We ran GGA-PBE on LiMnN (F-43m) and found that its formation energy is -0.19 eV atom⁻¹.

We ran r²SCAN on ZnOs$_2$Zr (Fm$\bar{3}$m) and found that its formation energy is -0.01 eV atom⁻¹.

When SnBa$_2$Te$_4$ (I$\bar{4}$2m) is calculated with r²SCAN, the formation energy is -1.25 eV atom⁻¹.

When V$_2$SrO$_6$ (C2/m) is calculated with r²SCAN, the formation energy is -2.80 eV atom⁻¹.

We ran r²SCAN on TiSrF$_6$ (Fm$\bar{3}$m) and found that its formation energy is -3.91 eV atom⁻¹.

We ran r²SCAN+U on FeCs$_3$O$_4$ (Fmm2) and found that its formation energy is -1.46 eV atom⁻¹.

When P$_4$O$_8$ (C2/c) is calculated with r²SCAN+rVV10, the formation energy is -1.95 eV atom⁻¹.

When U3Fe2C5 (I4/mmm) is calculated with r²SCAN, the formation energy is -0.16 eV atom⁻¹.

When TaIrGe (F-43m) is calculated with GGA-PBEsol, the formation energy is -0.60 eV atom⁻¹.

We ran r²SCAN on Cu$_5$Ca$_6$Si$_7$ (P$\bar{6}$2m) and found that its formation energy is -0.48 eV atom⁻¹.

We ran r²SCAN on AlMn$_4$Mo$_2$Ti (R$\bar{3}$m) and found that its formation energy is -0.04 eV atom⁻¹.

We ran HSE06+D3 on SnCaF$_4$ (P4/nmm) and found that its formation energy is -3.12 eV atom⁻¹.

When Rh$_2$BaB$_2$C (I4/mmm) is calculated with r²SCAN, the formation energy is -0.26 eV atom⁻¹.

We ran r²SCAN on W$_7$Sc (Im$\bar{3}$m) and found that its formation energy is 0.14 eV atom⁻¹.

When ThCrS$_3$ (P2$_1$/m) is calculated with r²SCAN, the formation energy is -1.73 eV atom⁻¹.

We ran GGA-PBE on Al$_4$Zr$_3$C$_6$ (R$\bar{3}$m) and found that its formation energy is -0.45 eV atom⁻¹.

We ran r²SCAN on Nb$_3$AlO$_6$ (R$\bar{3}$c) (spin polarisation off) and found that its formation energy is -2.71 eV atom⁻¹.

When ScYO$_3$ (C2/m) is calculated with r²SCAN, the formation energy is -3.73 eV atom⁻¹.

We ran r²SCAN on SnCa$_2$SrO (P4/mmm) and found that its formation energy is -1.74 eV atom⁻¹.

We ran r²SCAN on Fe3Ir3Ga2 (P4/nmm) and found that its formation energy is -0.32 eV atom⁻¹.

We ran r²SCAN+rVV10 on Sn$_2$SeBr$_2$ (R$\bar{3}$m) and found that its formation energy is -0.63 eV atom⁻¹.

When GaCsTe$_2$ (I$\bar{4}$m2) is calculated with r²SCAN, the formation energy is -0.81 eV atom⁻¹.

When ordered CuHf$_{0.5}$Zr$_{0.5}$Se$_2$ (Fmm2) is calculated with r²SCAN, the formation energy is -0.69 eV atom⁻¹.

We ran r²SCAN+rVV10 on Co3Si2O5(OH)4 (P31m) and found that its formation energy is -1.77 eV atom⁻¹.

When AuHf (P4/nmm) is calculated with r²SCAN, the formation energy is -0.58 eV atom⁻¹.

When FeLi$_3$O$_4$ (Pmn2$_1$) is calculated with r²SCAN+U, the formation energy is -1.69 eV atom⁻¹.

When AgBa$_4$AsTe$_2$ (I4/mmm) is calculated with r²SCAN, the formation energy is -1.44 eV atom⁻¹.

We ran HSE06+D3 on alpha-PtO$_2$ (P$\bar{3}$m1) and found that its formation energy is -0.36 eV atom⁻¹. In the lab, PtO2 (phase not stated) shows a formation enthalpy of -133.3 kJ/mol.

When MoCoP (P-62m) is calculated with r²SCAN, the formation energy is -0.55 eV atom⁻¹.

We ran GGA-PBE on AlIr$_2$Fe$_2$ (I4/mmm) and found that its formation energy is -0.38 eV atom⁻¹.

When Cu$_2$MgLa (P6$_3$/mmc) is calculated with GGA-PBE, the formation energy is -0.18 eV atom⁻¹.

When Mn$_2$LiBO$_6$ (Fdd2) is calculated with r²SCAN+U, the formation energy is -2.04 eV atom⁻¹.